Simulation summary

compound, case, functional, result
"the second transition state in the aqueous cleavage of the Si-O bond of Si(OH)-O at a corner of the cage Si4O6, whose other corners bear H (a cluster model of SiO2) by HF with H3O⁺", "3 further explicit waters, etchant at 1 mol/L, its parts already together, associative path; at this point: Si-O breaks and H transfer", B3LYP-D4/C-PCM, Si-O bond distance (bond to the leaving group) 2.094 Å; magnitude of the imaginary vibrational frequency 432 cm^-1
first transition state for H3PO4-assisted hydrolysis of the Si–O bond in Si(OSiH3)2F-OSiH3 (SiO2 cluster model) in aqueous solution, "3 further explicit waters, etchant at 1 mol/L, associative path; at this point: Si-O forms", B3LYP-D4/C-PCM, Si-O bond distance (bond to the leaving group) 1.643 Å; magnitude of the imaginary vibrational frequency 86 cm^-1; forming Si–O bond distance 2.246 Å; angle between the forming bond and the leaving-group bond 81 degrees
third transition state in the aqueous cleavage of the Si-O bond of Si((CH2)3NH2)(OH)2-OSiH3 (a cluster model of a low-k film or a silane's monolayer) by HF with H3O⁺, "3 further explicit waters, etchant at 1 mol/L, its parts already together, associative path; at this point: Si-O breaks", B3LYP-D4/C-PCM, Si-O bond distance (bond to the leaving group) 2.316 Å; magnitude of the imaginary vibrational frequency 133 cm^-1
second transition state in the aqueous cleavage of the Si-O bond of Si(OH)3-OSiH3 (a cluster model of SiO2) by two HF, "3 further explicit waters, etchant at 1 mol/L, its parts already together, associative path; at this point: 3 H transfers", B3LYP-D4/C-PCM, Si-O bond distance (bond to the leaving group) 1.857 Å; magnitude of the imaginary vibrational frequency 521 cm^-1
first intermediate in the aqueous cleavage of the Si-O bond of Si(OSiH3)2(OH)-OSiH3 (a cluster model of SiO2) by NH2OH (by its O), "3 further explicit waters, etchant at 1 mol/L, associative path; at this point: adduct", B3LYP-D4/C-PCM, Si-O bond distance (bond to the leaving group) 1.673 Å
the product complex of the gas-phase ligand exchange MoO2(acac)2 + Si2H6 → MoH(O)2(acac) + CH3C(O)CHC(CH3)OSiH2SiH3, singlet; acac: acetylacetonate, ωB97X-D3(BJ), d(Si–O) for the bond formed by the reaction 1.70 Å; MBO of the Si–O bond that forms in the reaction 1.08
second intermediate in the aqueous cleavage of the Si-O bond of Si(OH)2F-OSiH3 (a cluster model of SiO2) by acetic acid, "3 further explicit waters, etchant at 1 mol/L, associative path; at this point: adduct", B3LYP-D4/C-PCM, Si-O bond distance (bond to the leaving group) 1.853 Å
first saddle point along the reaction coordinate for Si–O cleavage by HF2⁻ in water (SiO2 modeled as a Si(OH)F2-OSiH3 cluster), "2 further explicit waters, etchant at 1 mol/L, associative path; at this point: Si-F forms", B3LYP-D4/C-PCM, Si-O bond distance (bond to the leaving group) 1.618 Å; magnitude of the imaginary vibrational frequency 152 cm^-1; forming Si–F bond distance 2.302 Å; angle between the forming bond and the leaving-group bond 81 degrees
third intermediate in the aqueous cleavage of the Si-O bond of Si(OSi(OH)3)F2-OSi(OH)3 (a cluster model of SiO2) by F⁻, "3 further explicit waters, etchant at 1 mol/L, associative path; at this point: adduct", B3LYP-D4/C-PCM, Si-O bond distance (bond to the leaving group) 1.819 Å
second transition state in the aqueous cleavage of the Si-O bond of Si(OH)F2-OSiH3 (a cluster model of SiO2) by HF with acetic acid, "3 further explicit waters, etchant at 1 mol/L, its parts already together, associative path; at this point: H transfer", B3LYP-D4/C-PCM, Si-O bond distance (bond to the leaving group) 1.841 Å; magnitude of the imaginary vibrational frequency 560 cm^-1
third intermediate in the aqueous cleavage of the Si-O bond of Si(OSiH3)2F-OSiH3 (a cluster model of SiO2) by water (helped by H2PO4⁻), "3 further explicit waters, etchant at 1 mol/L, associative path; at this point: adduct", B3LYP-D4/C-PCM, Si-O bond distance (bond to the leaving group) 1.930 Å
second intermediate in the aqueous cleavage of the Si-O bond of Si(OH)2-O in the ring Si(OH)2O(SiH2O)4 (a cluster model of SiO2) by water (helped by H3PO4), "3 further explicit waters, etchant at 1 mol/L, associative path; at this point: adduct", B3LYP-D4/C-PCM, Si-O bond distance (bond to the leaving group) 1.871 Å
second transition state in the aqueous cleavage of the Si-O bond of Si(OH)3-OZr(OH)3 (a cluster model of a silicate of Zr) by F⁻, "3 further explicit waters, etchant at 1 mol/L, associative path; at this point: Si-O breaks", B3LYP-D4/C-PCM, Si-O bond distance (bond to the leaving group) 2.255 Å; magnitude of the imaginary vibrational frequency 182 cm^-1
gaseous Si(OMe)4, -, PBE0-D3(BJ), "Si-O bond distance, center to ligand 1.625 Å; central Si atomic charge from intrinsic atomic orbitals 1.83 e; Bader charge of the central Si atom 3.27 e"
second transition state in the aqueous cleavage of the Si-O bond of SiF3-OAs(OH)2 (a cluster model of arsenic-doped oxide) by HF2⁻, "3 further explicit waters, etchant at 1 mol/L, associative path; at this point: Si-F forms and H transfer", B3LYP-D4/C-PCM, Si-O bond distance (bond to the leaving group) 1.672 Å; magnitude of the imaginary vibrational frequency 87 cm^-1; forming Si–F bond distance 2.429 Å; angle between the forming bond and the leaving-group bond 82 degrees
gas-phase reaction Si(CH3)3(N(CH3)2) + HOSiH2OSiH2OH → Si(CH3)3(OSiH2OSiH2OH) + HN(CH3)2, second reactant: a molecular model of a pair of neighbouring silanols; surface modeled: silica, ωB97X-D3(BJ), interatomic distance R(Si-O) of the newly created bond in the first product 1.66 Å; BO_Mayer(Si–O) of the new bond in product 1 1.02; interatomic distance R(H-O) of the newly created bond in the first product 0.96 Å; BO_Mayer(H–O) of the new bond in product 1 0.93; Hirshfeld charge q(Si) at the first product's reaction site 0.45 e; distance between the newly bonded H and N atoms in the second product 1.01 Å
second transition state (TS2) in the mechanism by which HCl cleaves the Si–O bond of Si(OH)F2-OSiH3 (a cluster representing SiO2) in water, "3 further explicit waters, etchant at 1 mol/L, its parts already together, associative path; at this point: Si-O breaks and H transfer", B3LYP-D4/C-PCM, Si-O bond distance (bond to the leaving group) 2.298 Å; magnitude of the imaginary vibrational frequency 120 cm^-1
intermediate in the aqueous cleavage of the Si-O bond of Si(OH)2-O in the ring Si(OH)2O(SiH2O)3 (a cluster model of SiO2) by HF with H3O⁺, "3 further explicit waters, etchant at 1 mol/L, its parts already together, associative path; at this point: adduct", B3LYP-D4/C-PCM, Si-O bond distance (bond to the leaving group) 1.669 Å; new-bond length d(Si–F) 1.712 Å; ∠(new ligand–central atom–leaving group) 92 degrees
first transition state in the aqueous cleavage of the Si-O bond of Si(OH)2-O in the ring Si(OH)2O(Si(OH)2O)2 (a cluster model of strained SiO2) by H3PO4, "3 further explicit waters, etchant at 1 mol/L, associative path; at this point: Si-O forms and H transfer", B3LYP-D4/C-PCM, Si-O bond distance (bond to the leaving group) 1.653 Å; magnitude of the imaginary vibrational frequency 103 cm^-1; forming Si–O bond distance 2.129 Å; angle between the forming bond and the leaving-group bond 85 degrees
first transition state in the aqueous cleavage of the Si-O bond of Si(OH)2-O in the ring Si(OH)2O(SiH2O)2 (a cluster model of strained SiO2) by water (helped by H3PO4), "3 further explicit waters, etchant at 1 mol/L, associative path; at this point: Si-O forms", B3LYP-D4/C-PCM, Si-O bond distance (bond to the leaving group) 1.705 Å; magnitude of the imaginary vibrational frequency 119 cm^-1; forming Si–O bond distance 2.312 Å; angle between the forming bond and the leaving-group bond 175 degrees
product complex of the gas-phase reaction Al(CH3CH(CH3)O)(CH3)2 + SiCl(OSiH3)3 → Al(CH3)2Cl + Si(OSiH3)3(OCH(CH3)2), singlet; second reactant: a molecular model of a chloride; surface modeled: silica, ωB97X-D3(BJ), d(Si–O) for the bond formed by the reaction 1.68 Å; MBO of the Si–O bond that forms in the reaction 0.94
first transition state in the aqueous cleavage of the Si-O bond of SiF3-OB(OH)3⁻ (a cluster model of borosilicate glass) by HF with H3O⁺, "3 further explicit waters, etchant at 1 mol/L, its parts already together, associative path; at this point: Si-F forms and H transfer", B3LYP-D4/C-PCM, Si-O bond distance (bond to the leaving group) 1.578 Å; magnitude of the imaginary vibrational frequency 110 cm^-1; forming Si–F bond distance 2.427 Å; angle between the forming bond and the leaving-group bond 83 degrees
the fifth intermediate in the aqueous cleavage of the Si-O bond of SiF3-OAs(OH)2 (a cluster model of arsenic-doped oxide) by HF2⁻, "3 further explicit waters, etchant at 1 mol/L, associative path; at this point: adduct", B3LYP-D4/C-PCM, Si-O bond distance (bond to the leaving group) 1.891 Å
third transition state in the aqueous cleavage of the Si-O bond of SiF3-OGe(OH)3 (a cluster model of SiGe's oxide) by HF2⁻, "3 further explicit waters, etchant at 1 mol/L, associative path; at this point: Si-O breaks", B3LYP-D4/C-PCM, Si-O bond distance (bond to the leaving group) 3.148 Å; magnitude of the imaginary vibrational frequency 53 cm^-1
the transition state of the gas-phase reaction CH3CH2OH + SiCl(OSiH3)3 → HCl + Si(OSiH3)3(OCH2CH3), singlet path; second reactant: a molecular model of a chloride; surface modeled: silica, ωB97X-D3(BJ), forming Si–O bond length 1.90 Å; Si–O Mayer bond order (forming bond) 0.66
second transition state for hydrolysis of the Si–O bond in the SiO2 cluster model Si(OH)3-OSi(OH)3 in water, "3 further explicit waters, in pure water, associative path; at this point: Si-O breaks and H transfer", B3LYP-D4/C-PCM, Si-O bond distance (bond to the leaving group) 1.889 Å; magnitude of the imaginary vibrational frequency 364 cm^-1
first saddle point along the reaction coordinate for Si–O cleavage by HF2⁻ in water (SiO2 modeled as a Si(OH)3-OSiH3 cluster), "no further explicit waters, etchant at 1 mol/L, associative path; at this point: Si-F forms", B3LYP-D4/C-PCM, Si-O bond distance (bond to the leaving group) 1.669 Å; magnitude of the imaginary vibrational frequency 156 cm^-1; forming Si–F bond distance 2.201 Å; angle between the forming bond and the leaving-group bond 178 degrees
INT2 for Si–O bond cleavage in Si(OH)F2-OSi(OH)3 (SiO2 cluster model) by aqueous HF2⁻, "3 further explicit waters, etchant at 1 mol/L, associative path; at this point: adduct", B3LYP-D4/C-PCM, Si-O bond distance (bond to the leaving group) 1.737 Å
the second intermediate in the aqueous cleavage of the Si-O bond of Si(OH)3-OSiH3 (a cluster model of SiO2) by water (helped by NH4⁺), "3 further explicit waters, etchant at 1 mol/L, associative path; at this point: adduct", B3LYP-D4/C-PCM, Si-O bond distance (bond to the leaving group) 2.018 Å
reactant complex of the gas-phase reaction CH3C(O)OH + Si(CH3)(OSiH3)3 → CH4 + Si(OSiH3)3(OC(O)(CH3)), singlet; second reactant: a molecular model of a methyl; surface modeled: a low-k organosilicate, ωB97X-D3(BJ), d(Si–O) for the bond formed by the reaction 3.29 Å; MBO of the Si–O bond that forms in the reaction 0.04
solute Si(OSiH3)2(CH3)-OSiH3 in liquid H2O, "pre-attack state, target bond denoted by the dash", B3LYP-D4/C-PCM, Si-O bond distance (bond to the leaving group) 1.637 Å
the second transition state in the aqueous cleavage of the Si-O bond of SiF3-OSi(NH2)3 (a cluster model of silicon oxynitride) by HF, "3 further explicit waters, etchant at 1 mol/L, associative path; at this point: 2 H transfers", B3LYP-D4/C-PCM, Si-O bond distance (bond to the leaving group) 1.649 Å; magnitude of the imaginary vibrational frequency 489 cm^-1